crystal, theory, remark, "permeation barrier through the sheet from the upper side, relative to the adsorption site where the atom lands [eV]", "energy barrier for penetration through the sheet from below, measured from the landing site [eV]"
one Cd atom on a free-standing trigonal-prismatic (1H) MoTe2 monolayer missing one Te atom from its upper face, HSE06+rVV10 on r2SCAN+rVV10 geometries, not checked against measurements; assumes that the spin changes freely, 3.33, 1.69
one yttrium atom on an unsupported 1T-phase TiS2 monolayer with one sulfur vacancy on the upper side, r2SCAN+rVV10, not checked against measurements, 1.68, 1.90